DFT results

Compound; Symmetry; Case; Theory; Remark; Result
originally bare m-ZrO₂(1̄11) slab with 1.5 S atoms/nm² substituted on O sites; -; 1.33 nm² surface cell; HSE06//r2SCAN+rVV10; -; "highest occupied level of the slab's upper half (relative to vacuum) -7.73 eV; lowest unoccupied level of the slab's upper half (relative to vacuum) -2.90 eV"
V_N near the Al₂O₃/GaN(0001) interface; -; 0.9 Å into the GaN from interface 2 (N-face (0001̄) GaN against Al₂O₃), site bonded to 1 Al + 3 Ga; hybrid DFT (HSE06); "one site in one model; a metastable level; not converged with the cell's size; this method missed its lab check; includes rebonding"; "vertical level above valence band of GaN (charge +3 to +2) 1.89 eV; relaxation energy after the vertical transition (charge +3 to +2) 1.06 eV; vertical level above valence band of GaN (charge +2 to +3) -0.19 eV; relaxation energy after the vertical transition (charge +2 to +3) 1.02 eV; mass-weighted displacement ΔQ between the charge states (+3/+2) 4.7 amu^½ Å"
SiH₂Cl⁺ + F + 2e⁻ channel in electron ionization of gaseous SiH₂FCl; -; -; ωB97M-V//ωB97X-D3(BJ); not checked against measurements; thermochemical threshold energy at 0 K 14.36 eV
Nb; Im3̄m; isolated [100] wire in vacuum, 0.65 nm in diameter,, 6 atoms per unit cell; RPBE on rescaled r2SCAN geometries; "functionals differ widely on its moments; its moments gain little, and may vanish with more k-points"; largest atomic magnetic moment 0.00 μB
Ce-substituted ZrO₂ with the tetragonal P42/nmc structure and an Ce cation fraction of 37.5%; -; σ = 0, single SQS configuration, Zr₂₀Ce₁₂O₆₄; r2SCAN+rVV10; this method missed its lab check; "mean static permittivity (at fixed strain) 45.4; lowest principal static permittivity (at fixed strain) 26.9; middle principal static permittivity (at fixed strain) 47.3; highest principal static permittivity (at fixed strain) 62.0"
surface site with coordination number 5 on α-AlF₃(011̄2); -; ligand transfer F* + GeCl4 → Cl* + GeFCl3, which hands Cl to a top Al atom (originally bonded to 5 F), 1.92 nm² surface cell; transition-state theory on RPBE//r2SCAN+rVV10; "r2SCAN+rVV10 missed its lab check on barriers; a lower path may exist; the products lie above the transition state"; "log10 of the rate of crossing the barrier in s⁻¹ (from the gas at 1 Torr, per free site, 150 °C) -11.6; log10 of the rate of crossing the barrier in s⁻¹ (from the gas at 1 Torr, per free site, 250 °C) -9.3; log10 of the rate of crossing the barrier in s⁻¹ (from the gas at 1 Torr, per free site, 350 °C) -7.8"
alpha-quartz SiO₂; P3₂21; magnesium substituting for silicon complexed with a hydrogen interstitial defect, charge 0, spin 1/2, about C1 symmetry, nucleus: O with 1 Si at 1.61 Å and 1 Mg at 1.89 Å, with the most spin; r2SCAN on HSE06 geometries; in a test radical the isotropic part was over 25% off the all-electron value; "isotropic ¹⁷O hyperfine coupling a -51.2 MHz; axial ¹⁷O hyperfine coupling b (A∥ = a + 2b) -70.8 MHz"
HfO₂(1̄11) (monoclinic, hydroxylated, 2.3 terminal OH nm⁻² + 2.3 bridging OH nm⁻²); -; "surface O atom (bonded to H and Hf, and to Hf of the adsorbate; 0.3 Å above the adsorbate-free surface's top heavy atom) beside the adsorbed product of the step O-HfI3* + H2O → O-HfI2(OH)* + HI (earlier: HfI4 binds at O-H and loses I as HI), surface coverage 0.76 nm⁻²"; HSE06 ΔSCF on r2SCAN+rVV10 geometries; "its lab check passed, but had no case like this; the product may have lower forms"; "core-level O 1s binding energy (from the vacuum level of the adsorbate-free surface, calibrated to one measured line) 536.76 eV; core-level O 1s binding-energy shift (relative to the substrate's own line) 1.56 eV"
bare W(100); -; one impact of a neutral 8 eV He atom, incident along the normal, on a line that passes 1.86 Å from W at the top and 1.91 Å from W at the top, slab at 0 K, at the moment of the greatest force on the projectile; r2SCAN molecular dynamics; one trajectory, not a mean; "force on the projectile 9.5 eV/Å; distance from the projectile to the nearest W atom 1.47 Å; depth of the projectile (below the host's highest atom, negative above it) 0.57 Å; kinetic energy of the projectile 1.31 eV"
F-covered InP(110) at a coverage of 5.4 F atoms/nm², starting from the clean surface; -; reaction 1/2 F2(g) → F(surface), 1.47 nm² surface cell; r2SCAN+rVV10; "this method missed its lab check on metals; a rebuilt layer, which a real surface needn't reach"; "mean reaction energy (from zero up to this coverage) -3.55 eV; mean reaction energy (from 4.1 per nm² up to this coverage) -3.69 eV"
interstitial nitrogen just below the rhodium (111) surface; -; N: 1.8 at./nm², strongest-binding site 2.15–4.3 Å deep; rev-vdW-DF2; -; "height of N above the clean surface's top atoms -3.21 Å; distance from N to the nearest Rh 2.00 Å; Bader charge of N -0.83 e"
pseudomorphic Pt film on Ta(110); -; -; DFT-PBEsol; the same calculation in r2SCAN+rVV10 missed its lab check on wetting; "energy per atom to add monolayer 1 from the unstrained bulk metal (negative if it wets) -1.21 eV; energy per atom to add monolayer 2 from the unstrained bulk metal 0.40 eV; energy per atom to add monolayer 3 from the unstrained bulk metal 0.23 eV; change in surface energy from the first monolayer, against the bulk metal -2.54 J/m²; energy per atom to bury the first monolayer under the substrate's top layer 0.61 eV"
NH₃⁺ + Hf + 2e⁻ fragmentation channel of gas-phase Hf(NH₃) under electron ionization; -; -; PBE0-D3(BJ)//ωB97X-D3(BJ); "not checked against measurements; an atom's spin-orbit lowering may be too small"; thermochemical threshold energy at 0 K 10.68 eV
surface reaction (CH₃)₃CNH₂(ads) + O(ads) → CH₃C(CH₂)(CH₃)NH₂(ads) + OH(ads) on Ru(0001); -; -; harmonic transition-state theory on optB88-vdW//rev-vdW-DF2; the same calculation in rev-vdW-DF2 missed its lab check on barriers; "log10 of the forward rate constant in s⁻¹ (200 °C, per site at unit coverages) -2.7; log10 of the forward rate constant in s⁻¹ (300 °C, per site at unit coverages) -0.1; log10 of the forward rate constant in s⁻¹ (400 °C, per site at unit coverages) 1.8; log10 of the backward rate constant in s⁻¹ (300 °C, per site at unit coverages) 4.8"
Mo(110)-(2×1) with 0.5 ML of O in threefold hollow sites; -; "surface Mo atom (bonded to O and 10 Mo, and to C and O of the adsorbate; 1.1 Å below the adsorbate-free surface's top heavy atom; one of 2 alike) beside reacted Mo(CO)6 (split into C5MoO5 (on Mo and O) and CO (on Mo)), surface coverage 0.89 nm⁻²"; r2SCAN ΔSCF on r2SCAN+rVV10 geometries; "its lab check passed, but had no case like this; other products may be lower"; "core-level Mo 3d5/2 binding energy (from the Fermi level, calibrated to one measured line) 228.08 eV; core-level Mo 3d5/2 binding-energy shift (relative to the substrate's own line) 0.18 eV; initial-state part of the Mo 3d5/2 shift (relative to the substrate's own line) 0.33 eV; final-state (screening) part of the Mo 3d5/2 shift (relative to the substrate's own line) -0.15 eV"
β-Si₃N₄(0001) with OH at 6.0 × 10¹⁴ cm⁻² and NH at 6.0 × 10¹⁴ cm⁻²; -; ordered monolayer of the silanetriol C8H20O3Si (O-H* + R-Si(OH)3 → O-Si(OH)2R* + H2O, R = octyl); rev-vdW-DF2; "not checked against measurements; the silanes aren't cross-linked; a small difference, which magnifies errors"; reaction energy per added molecule (on going from 2.00 to 4.00 per nm², negative if favourable) -0.7 eV